DFT results

BaRu₄Si₄ (space group P4₂/n, #86)
functional: r2SCAN
volume: 17 Å³ per atom

CsRb₂Sn₂F₇ (space group C2/m, #12)
functional: r2SCAN
volume: 23 Å³ per atom

CaMnRhGe₂ (space group I4̄m2, #119)
functional: r2SCAN
volume: 18 Å³ per atom

Ge3Br5F (space group Cm)
functional: r2SCAN+rVV10
volume: 30 Å³ per atom